LDA gives Au5Ni4 [C2/m, monoclinic] (FM state) (remark: doubtful: it includes the strain energy of another functional's geometry) a ΔE_f of 0.2 eV per atom. PBEsol gives K2VCl5Br [I4mm, tetragonal] a ΔE_f of -1.6 eV per atom. revTPSS predicts that NaLiRu2O6 [C2] (remark: doubtful: it includes the strain energy of another functional's geometry) has a ΔE_f of -1.1 eV per atom. LDA predicts that Sr3Sb2O8 [R-3m, rhombohedral] (remark: doubtful: it includes the strain energy of another functional's geometry) has a ΔE_f of -2.3 eV per atom.